* amorphous SiO2 with 4.1 OH per nm², band of the C-H stretch of CH3 bonded to N (the higher in wavenumber of 2 such; 3 modes per cell) at the reacting site after the step O-H* + SiMe2(NMe2)2 → O-SiMe(NMe2)2* + CH4, 1.5 nm² cell: rev-vdW-DF2 (remark: not checked against measurements; one small patch, and a learned potential made the glass; the product may have lower forms) integrated IR absorption intensity per cell, polarised along the surface normal 17 km/mol
* amorphous In-Ga-Zn oxide (In:Ga:Zn = 3:1:2), O atom (bonded to 3 In and 1 Zn; 2.95 Å from the defect) at an O vacancy holding one H (charge +1; as H on metal; the missing O was bonded to 4 In; nearest metals In at 2.1 Å, In at 2.3 Å, In at 2.3 Å, In at 2.5 Å and Ga at 3.5 Å): LAK on r2SCAN geometries (remark: such values missed their lab check; a learned potential made the glass; the sign means little, as η is near 1) C_Q(¹⁷O) 2.66 MHz
* otherwise hydrogen-terminated 4H-SiC(000-1) surface, reaction H(g) + F* → HF(g) (abstraction by a radical) at a surface C atom, H* on a neighboring C, 0.98 nm² periodic cell: transition-state theory on HSE06-D3(BJ)//r2SCAN+rVV10 (remark: r2SCAN+rVV10 missed its lab check on barriers) log10 of the barrier-crossing rate in s⁻¹ per vacant site from the gas phase at 1100 °C and 1 Torr 3.9, log10 of the barrier-crossing rate in s⁻¹ per vacant site from the gas phase at 1350 °C and 1 Torr 4.3, log10 of the barrier-crossing rate in s⁻¹ per vacant site from the gas phase at 1600 °C and 1 Torr 4.6
* Ta3N5 in Cmcm, interstitial W: HSE (remark: a lower state may be missing; spin-orbit coupling matters here, and is left out; less sure for a partly filled d or f shell; a charge may not be stable; this method missed its lab check) (5+/4+) transition level above the valence band 1.20 eV, (5+/4+) transition level below the conduction band 1.07 eV
* dissociative (e,2e) reaction of gas-phase HfCl<sub>2</sub>Br<sub>2</sub> leading to neutral HfCl<sub>2</sub>Br and the Br⁺ ion: PBE0-D3(BJ)//ωB97X-D3(BJ) (remark: not checked against measurements) thermochemical threshold at 0 K 16.26 eV
* SiH<sub>2</sub>Cl<sub>2</sub> + SiCl<sub>2</sub> → SiH<sub>2</sub>ClSiCl<sub>3</sub> (insertion, gas phase): ωB97X-D3(BJ) partial charge on the reaction-site silicon of the product (Hirshfeld) 0.25 e
* P on the Sc site at the coincidence interface between Al<sub>3</sub>Sc(111) and Ti-terminated TiN(111), solute coverage 1 atom per 0.87 nm², 1:4 coincidence cell, 0° rotation, TiN strained -3.4% and -3.4%: r²SCAN (remark: not checked against measurements; an idealized interface, with no sites tried inside the TiN) minimum segregation energy over all sites, relative to a substitutional site in bulk Al<sub>3</sub>Sc (negative if bound) -2.00 eV
* amorphous InGaZnO4 of low density (5.53 g/cm³), nearest metal to an H on metal at an O vacancy holding two H (charge 0): HSE06 ΔSCF on r2SCAN geometries (remark: not checked against measurements; a learned potential made the glass; some sites aren't minima in HSE06) ΔE<sub>B</sub>(In 3d) relative to the In average in the defect-free film (mean of 6 sites where the atom is In) 0.03 eV, lowest In 3d chemical shift from the mean indium binding energy in the defect-free film (6 sites where the atom is indium) -0.24 eV, highest indium 3d binding-energy shift among the 6 sites occupied by indium, with that element's mean in the defect-free film taken as zero 0.20 eV, 1-standard-deviation spread of the In 3d XPS chemical shift over the 6 sites at which that atom is indium 0.17 eV
* fluorinated monoclinic-phase ZrO<sub>2</sub>(-111) in a rearranged configuration with surface fluorine, at an adsorbed HF loading of 3.0/nm², reaction HF(g) → HF(surface, split or whole), 1.33 nm² surface cell: RPBE//r2SCAN+rVV10 (remark: not checked against measurements; a rebuilt layer, which a real surface needn't reach) integral reaction energy at this coverage, averaged from zero coverage -0.28 eV, incremental reaction energy, averaged from 1.5 per nm² up to this coverage -0.48 eV
* amorphous In-Ga-Zn oxide (In:Ga:Zn = 2:2:1), O atom (bonded to 1 In, 2 Ga and 1 Zn; 3.35 Å from the defect) at interstitial H (charge +1; as a hydroxyl; nearest metals In at 2.6 Å, Ga at 2.6 Å, In at 2.7 Å, Ga at 2.7 Å and Ga at 3.0 Å): HSE06 on r2SCAN geometries (remark: such values missed their lab check; a learned potential made the glass) C_Q(¹⁷O) 4.06 MHz
* orthorhombic Pca2_1 ZrO<sub>2</sub> doped with Sn on 3.12% of the cation sites, with uncompensated vacancies on 1.56% of the O sites, cell relaxed to zero stress, single Zr<sub>31</sub>SnO<sub>63</sub> SQS, all units switched together through Pbcm, oxygen penetrating the cation planes: r2SCAN+rVV10 (remark: this method missed its lab check; real films switch at far lower fields) E<sub>c</sub>,int from the path's maximum slope, forward direction 12.6 MV/cm, theoretical intrinsic coercivity from the steepest slope of the polarization-reversal path, backward 12.5 MV/cm
* process H<sub>2</sub>O<sub>2</sub> + SiH(OH)(SiH<sub>3</sub>)(OSiH<sub>3</sub>) → H<sub>2</sub>O + Si(OH)<sub>2</sub>(SiH<sub>3</sub>)(OSiH<sub>3</sub>) in the aqueous phase, pure water as a continuum only, non-dissociated solutes at 1 mol/L: r2SCAN-D4/SMD//B3LYP-D4 (remark: checked against only a few measurements) free energy of reaction ΔG<sub>r</sub> (T = 25 °C) -446.5 kJ mol⁻¹
* YAl<sub>3</sub>N<sub>4</sub> in Cm, Co substituting for Y, chemically ordered alloy: HSE (remark: a charge may not be stable; the carriers may be the host's own; this method missed its lab check) most positive stable charge 3 e
* pristine W(110), tetrakis(tert-butoxo)hafnium adsorbed on a full inhibitor layer of butylphosphonic acid (bound by BuPO3H2 → PC4H10O3* + ½ H2; 5.4 per nm²), less one molecule per cell,, supercell area 1.48 nm², p<sub>gas</sub> = 10 Pa: transition-state theory on r2SCAN+rVV10 (remark: not checked against measurements; the reference layer relaxed to a lower form; with estimated vibrations) log10 θ<sub>eq</sub> of the intact molecule at 250 °C, neglecting reactions -9.6
* pristine Mo(110), reaction Mo(CO)6 → Mo(CO)5* + CO* at a full inhibitor layer of butanethiol (bound by BuSH → C4H9S* + ½ H2; 5.9 per nm²), supercell area 1.54 nm², p<sub>gas</sub> = 10 Pa: transition-state theory on r2SCAN+rVV10 (remark: not checked against measurements; a higher saddle may lie on the way; from a constrained structure, not a true saddle; other bonds change too; the inhibitors move aside, over an unknown barrier; the top may be a constrained point on the way into the layer; with estimated vibrations) log10 of the reverse rate constant in s⁻¹ at 250 °C -9.8
* SiO2 on Si(110) (model 2), Si dangling bond (backed by three O) (charge +1; 3.2 Å into the amorphous SiO2 from the interface; nearest its centre are Si at 0.0 Å, O at 1.6 Å and O at 1.6 Å) in a stack: PBEsol on HSE06 geometries (remark: atoms' shifts narrowly missed their lab check; one small model of the interface) defect-induced initial-state Si 2p core-level shift for one atom 0.0 Å from the defect center 2.29 eV, initial-state ΔBE(O 1s) due to the defect (single atom, lower ΔBE of 2 site types 1.6 Å from defect center) 1.04 eV, initial-state contribution to the defect-induced O 1s binding-energy shift ΔE<sub>B</sub>, averaged over 2 atoms 1.6 Å from the defect center (algebraically higher of 2 distinct shifts at that distance) 1.17 eV, defect-induced initial-state O 1s core-level shift for one atom 1.8 Å from the defect center 2.82 eV, defect-induced initial-state Si 2p core-level shift for one atom 3.0 Å from the defect center 1.22 eV, defect-induced initial-state O 1s core-level shift for one atom 3.0 Å from the defect center 0.96 eV